According to RPBE + transition-state theory with a kT/h prefactor, a silicon dangling bond back-bonded to three silicon atoms near the interface of HfSiO4 with Si(001) (0.6 Å into the Si from interface 1, the upper (001) face of Si against HfSiO4, total charge 0, reaction: Si-H → bare Si + H on a nearby anion) (remark: one path at one site in one model; the same calculation in HSE06 missed its lab check) has a log10 kf (kf in s⁻¹, ZPE-corrected) at 125 °C of -8.1 and a log10 kf (kf in s⁻¹, ZPE-corrected) at 400 °C of 0.7.